Simulation summary

We ran ωB97M-V//ωB97X-D3(BJ) on the gas-phase dissociative ionization e⁻ + (CH2SiH2)3 → C3H11Si3 (SMILES [CH]1[SiH2]C[SiH2]C[SiH2]1) + H⁺ + 2 e⁻ (parent molecule: 1,3,5-trisilacyclohexane) (remark: not checked against measurements) and found that its thermochemical threshold Eth(0 K) is 17.66 eV.

When the gas-phase ion-pair formation e⁻ + MgH(NHMe) → MgH⁻ + NHMe⁺ (rearranged) + e⁻ is calculated with ωB97M-V//ωB97X-D3(BJ) (remark: not checked against measurements), the thermochemical threshold Eth(0 K) is 8.35 eV.

When the NCO⁺ + In + 2e⁻ fragmentation channel of gas-phase In(NCO) under electron ionization is calculated with PBE0-D3(BJ)//ωB97X-D3(BJ) (remark: not checked against measurements), the thermochemical threshold Eth(0 K) is 15.85 eV.

We ran CCSD(T)//ωB97X-D3(BJ) on the gas-phase dissociative electron attachment e⁻ + ZnEt(OH) → ZnEt⁻ + OH (remark: not checked against measurements) and found that its thermochemical threshold Eth(0 K) is 3.63 eV.

When the gas-phase dissociative ionization e⁻ + SiHClBrI → SiHBrI⁺ + Cl + 2 e⁻ is calculated with B2GP-PLYP-D3(BJ)//ωB97X-D3(BJ) (remark: not checked against measurements), the thermochemical threshold Eth(0 K) is 11.91 eV.

When the gas-phase dissociative ionization e⁻ + Ta(NEt)H3 → TaH3 + NEt⁺ (rearranged) + 2 e⁻ is calculated with ωB97M-V//ωB97X-D3(BJ) (remark: not checked against measurements; unsure, as CCSD(T) disagrees), the thermochemical threshold Eth(0 K) is 13.32 eV.

When the gas-phase ion-pair formation e⁻ + SiH2(OiPr) → SiH2⁻ + OiPr⁺ (rearranged) + e⁻ is calculated with r²SCAN-D4//ωB97X-D3(BJ) (remark: not checked against measurements), the thermochemical threshold Eth(0 K) is 8.23 eV.

When the gas-phase dissociative ionization e⁻ + RhCp(CO)(N2) → RhCp(CO) + N2⁺ + 2 e⁻ is calculated with PBE0-D3(BJ)//ωB97X-D3(BJ) (remark: not checked against measurements; a ground state's spin is unsure), the thermochemical threshold Eth(0 K) is 16.89 eV.